Ag2Ga2SeS3 in C2, carriers: holes, per-atom: 0.1; PBEsol; superconducting transition temperature at a doping of 0.1 holes per atom: 0.2 K; superconducting critical temperature T$_{c}$ at a hole doping of 0.1 per atom (anisotropic theory): 0.3 K; electron-phonon coupling strength at a hole concentration of 0.1 per atom: 0.36; logarithmically averaged phonon frequency ω$_{ln}$ for hole doping of 0.1 per atom: 11.2 meV
stannite CuZn$_{2}$GaS$_{4}$, carriers: holes, per-atom: 0.1; PBEsol; superconducting transition temperature at a doping of 0.1 holes per atom: 0.0 K; superconducting critical temperature T$_{c}$ at a hole doping of 0.1 per atom (anisotropic theory): 0.0 K; electron-phonon coupling strength at a hole concentration of 0.1 per atom: 0.19; logarithmically averaged phonon frequency ω$_{ln}$ for hole doping of 0.1 per atom: 15.3 meV
rhombohedral silver thiocyanate (AgSCN) in R3m, carriers: holes, per-atom: 0.1; PBEsol; superconducting transition temperature at a doping of 0.1 holes per atom: 0.0 K; superconducting critical temperature T$_{c}$ at a hole doping of 0.1 per atom (anisotropic theory): 0.0 K; electron-phonon coupling strength at a hole concentration of 0.1 per atom: 0.31; logarithmically averaged phonon frequency ω$_{ln}$ for hole doping of 0.1 per atom: 9.1 meV